First-principles data

We ran rev-vdW-DF2//r²SCAN+rVV10 on the etch step (*NH)2(*O)Si(OH) + HF(g) → (*NH)2(*O)SiF + H2O(g) (HF replacing OH) on Si2N2O (amorphous, surface groups per nm²: 1.7 NH2, 3.4 OH, 3.4 NH) (at the Si that starts bonded to O at 1.62, O at 1.66, N at 1.70 and N at 1.73 Å, whose 1.62 Å bond breaks, 1.18 nm² cell) (remark: r2SCAN+rVV10 missed its lab check on barriers; its edge-sharing tetrahedra may be unusually reactive; one patch of a glass that a learned potential made; one site of one small amorphous model; the surface is metastable, as it has a lower form) and found that its activation barrier (from the adsorbed state) is 1.22 eV, its transition-state energy (relative to the separated reactants) is 0.61 eV and its reverse barrier (from the adsorbed products) is 1.26 eV.

We ran r²SCAN + SOC on Ir6Sn5B2 (space group P-62m) (r2SCAN structure) and found that its ballistic conductance per area (across the (0001) plane) is 0.306 ×10¹⁵ S/m², its ballistic conductance per area (across the (10-10) plane) is 0.200 ×10¹⁵ S/m², its ballistic conductance per area (across the (11-20) plane) is 0.206 ×10¹⁵ S/m² and its ballistic conductance per area (across the (10-11) plane) is 0.253 ×10¹⁵ S/m².

When amorphous HfO2 with an initial OH coverage of 6.7 nm⁻², after substitution of 0.8 OH/nm² by F (1.20 nm² cell) is calculated with RPBE//r²SCAN+rVV10 (remark: one patch of a glass that a learned potential made), the shift of the vacuum level from the unmodified surface (against the potential deep in the slab) is 0.28 eV.

When a Zn atom (bonded to 5 O at 1.91 to 2.45 Å) in a-InGaZnO (In:Ga:Zn = 2:1:3) (defect-free, quenched sample 2) is calculated with DFT-r2SCAN (remark: such values missed their lab check; a learned potential made the glass), the quadrupole coupling C_Q of ⁶⁷Zn is -22.2 MHz and the field-gradient asymmetry η is 0.32.

We ran rev-vdW-DF2 on CHCHC adsorbed on Al-terminated RuAl(100) (remark: this method missed its lab check) and found that its formation energy (against CH4(g) and H2(g)) is 4.24 eV.

When Ru(cymene)(chd) adsorbed on Ru(0001) precovered with 5.7 NH per nm² (1.59 nm² cell, chd: 1,3-cyclohexadiene, cymene: p-cymene) is calculated with RPBE//rev-vdW-DF2 (remark: the same calculation in rev-vdW-DF2 missed its lab check on clean surfaces; it binds differently on the clean surface), the change in adsorption energy from the clean surface (positive if weaker) is -0.61 eV.

When an isolated pair of neutral Sb and Xe atoms (lowest electronic state found) is calculated with scalar-relativistic r²SCAN, the highest occupied orbital energy (1.4 Å apart) is -3.40 eV, the highest occupied orbital energy (1.5 Å apart) is -3.46 eV, the highest occupied orbital energy (1.6 Å apart) is -3.50 eV, the highest occupied orbital energy (1.8 Å apart) is -3.59 eV, the highest occupied orbital energy (2 Å apart) is -3.67 eV and the highest occupied orbital energy (2.2 Å apart) is -3.74 eV.

We ran LAK + Boltzmann transport on fcc Rh(111) coated with a thin Ta film made by melt-and-quench (layer of 26 atoms per nm², mean of 2 samples, 100 Å² surface cell) (remark: the same calculation in r2SCAN missed its lab check; a learned potential made the layer; so thin a layer can crystallize, which makes the result depend on the cell; the samples are probably one ordered structure) and found that its diffuseness 1 - p of electron scattering (share of drift momentum lost, 0 if specular) is 0.808 and its added resistivity times thickness per surface of a thick film is 4.18 μΩ cm nm.

When the band of the bend of OH bonded to two La (mixed with the bend of OH bonded to three La; the lower in wavenumber of 2 such; one mode per cell) on hydroxylated h-La2O3(0001) (10.0 OH nm⁻²) (1.2 nm² cell) is calculated with DFT-PBEsol (remark: not checked against measurements; one of several forms of this termination), the infrared intensity (per cell, field normal to the surface) is 13 km/mol.

We ran B3LYP-D4/C-PCM with 12 explicit outer waters on [TiO(H2PO4)(H2O)4]⁺ in aqueous solution (octahedral, singlet, ligand bound by 1 phosphoryl O, protonated at phosphoryl O ×2; ligand, in any protonation state: phosphate) and found that its mean bond length from Ti to the ligand's phosphoryl O is 1.977 Å, its mean bond length from Ti to oxo is 1.636 Å, its mean bond length from Ti to water is 2.218 Å, its number of hydrogen bonds donated to the outer waters is 8 and its number of hydrogen bonds accepted from the outer waters is 4.

When gaseous [SrCl2]2 is calculated with PBE0-D3(BJ), the dipole moment is 12.46 D, the HOMO energy is -7.27 eV, the theoretical HOMO-LUMO gap is 5.12 eV, the zero-point energy is 11.3 kJ/mol, the standard entropy at 298 K is 438 J/(mol K) and the harmonic wavenumber of the strongest infrared band is 247 cm-1.

When nitrogen substituting for oxygen in amorphous indium gallium oxide with In:Ga = 1:1 (at an O site originally bonded to Ga at 1.98 Å, Ga at 2.04 Å, In at 2.16 Å, In at 2.54 Å) is calculated with HSE06 (relaxed in HSE06) (remark: a learned potential made the glass; not checked against measurements, and a related check on crystals missed; one site in one model), the reaction energy of filling the O vacancy (negative if favourable) (from ½N2, charge 0 when empty and -1 when filled, Fermi level at the conduction band minimum) is -0.51 eV and the reaction energy of filling the O vacancy (negative if favourable) (from ½N2, charge +2 when empty and -1 when filled, Fermi level at the conduction band minimum) is -0.81 eV.

When a free-standing 1.13 nm thick (110) film of CoSi2 (space group Fm-3m) (6 atomic layers, with 5 F atoms/nm² adsorbed in an ordered layer on the top face) is calculated with PBEsol on rescaled r²SCAN geometries, the density of states at the Fermi level (per atom of the conductor) is 0.419 states/(eV atom).

We ran transition-state theory on rev-vdW-DF2//r²SCAN+rVV10 on bis(cyclopentadienyl)dimethylhafnium adsorbed on a full inhibitor layer of pyridine (bound by pyridine → C5H4N* + ½ H2; 4.7 per nm²) on bare W(110) slab (1.48 nm² cell) (remark: not checked against measurements; with estimated vibrations) and found that its log10 of the rate constant of molecular desorption in s⁻¹ (150 °C) is 12.2.

We ran r²SCAN + Kubo-Greenwood on PBEsol geometries on randomly placed N vacancies in Ta2N (space group P-3m1) (3.0 per 100 lattice sites, or 9% of the N sites, atoms at rest, averaged over directions) (remark: not checked against measurements; over 15% unsure, as the sampled cells differ) and found that its residual resistivity is 48.0 μΩ cm and its residual resistivity per defect concentration is 16 μΩ cm per % of sites.

When Sc-substituted SrTiO3 perovskite (2 Sc replacing Ti, 1 O vacancy, 4-f.u. cell) (lowest arrangement found, stress-free, space group Cm, pseudocubic axes a ≤ b ≤ c) is calculated with DFT (LDA) (remark: the same calculation in r2SCAN+rVV10 missed its lab check; the cell is polar, so this may be a frozen ferroelectric's response; omits the quantum motion that keeps real SrTiO3 non-polar), the soft-mode frequency along a is 176 cm-1, the soft-mode frequency along b is 73 cm-1, the soft-mode frequency along c is 116 cm-1, the soft-mode share of the ionic permittivity along a is 0.25, the soft-mode share of the ionic permittivity along b is 0.11 and the soft-mode share of the ionic permittivity along c is 0.23.

We ran r²SCAN+rVV10 on the reaction Si-F + HBr → Si-Br + HF of one molecule with one Si-F bond in fluorinated silicate glass (SiOF) containing 7 at.% F (Si36F8O68 cell) (at one 1.58 Å bond picked as typical, with the attacked Si bonded to F at 1.58, O at 1.60, O at 1.60 and O at 1.63 Å, and the leaving F to 1 Si) (remark: not checked against measurements; the glass is a bond-switching model) and found that its energy of the molecule beside the bond before it reacts (relative to the free gas and the empty glass) is -0.15 eV.

When substitutional defect Se_Mo in an unsupported 2H-MoSe2 sheet one monolayer thick is calculated with r²SCAN+rVV10, the most stable charge with Fermi level in mid gap is 0.00 e.

We ran ωB97M-V//r²SCAN+rVV10 on MoO2Cl2 adsorbed on a full inhibitor layer of trimethoxy(propyl)silane (bound by Si(nPr)(OMe)3 + H* → SiC5H13O2* + CH4O; 2.8 per nm²) on a-SiO2 slab with 4.1 surface OH per nm² (1.45 nm² cell) (remark: not checked against measurements; one patch of a glass that a learned potential made; the slab has a lower form) and found that its molecular adsorption energy (negative if bound) is -0.46 eV.

When Cr on Zr's site in monoclinic ZrO2 (space group P21/c) (net spin 3 μB at charge -1 and 4 μB at charge -2) is calculated with DFT-HSE06, the mass-weighted displacement ΔQ between the charge states (-1/-2) is 6.23 amu^½ Å and the largest displacement of an atom between the charge states (-1/-2) is 0.71 Å.

We ran rev-vdW-DF2 on D019 Ti3Al and found that its highest phonon frequency, without LO-TO splitting is 316 cm-1, its zero-point energy is 0.041 eV/atom and its vibrational entropy at 298 K per mole of formula units is 102.8 J/(mol K).

We ran HSE06 (relaxed in HSE06) on N occupying the oxygen site in a-InGaZnO4 (at an O site originally bonded to Ga at 1.86 Å, Zn at 1.97 Å, In at 2.21 Å) (remark: a learned potential made the glass; not checked against measurements, and a related check on crystals missed; one site in one model) and found that its effective correlation energy U is -0.54 eV.

We ran DFT-PBEsol on the band of the antisymmetric N-H stretch of weakly hydrogen-bonded NH2 bonded to Si (2 modes per cell) at the reacting site after the step N-H* + Si(nPr)Cl3 → N-Si(nPr)Cl2* + HCl on β-Si3N4(0001) with surface densities of 6.0 nm⁻² for NH2 and 6.0 nm⁻² for NH (1.5 nm² cell) (remark: not checked against measurements; the product may have lower forms; rough, from few k-points) and found that its infrared intensity (per cell, summed over both in-plane directions) is 410 km/mol.

We ran HSE06-D3(BJ)//r²SCAN+rVV10 on the reaction AsH* → As* + H* (decomposition of an adsorbed fragment; the group's H moves to a surface Si atom that is two bonds from its site) bridging the two atoms of one dimer (Si and Si) on otherwise clean Si(001)-2×1 (2.36 nm² cell) (remark: not checked against measurements; its electronic state is in doubt; the path was followed in a higher electronic state) and found that its reaction energy is -0.16 eV.